r2SCAN+rVV10 run on free-standing (111) slab of polar orthorhombic (Pca21) HfO2 with 6 cation layers, polar axis c, with 1 × (OH⁻ added on the positive face and H⁺ added on the negative face), doped with 2 N for O and 1 O vacancy per 45 Å² cell, dopants in the outermost cation layer at the polarization's negative face (remark: not checked against measurements; includes a lasting rearrangement of the host) finished: shortest distance from O vacancy to N = 2.96 Å, shortest distance from N to N = 3.51 Å, mean change in the bond vectors far from the dopants = 0.00 Å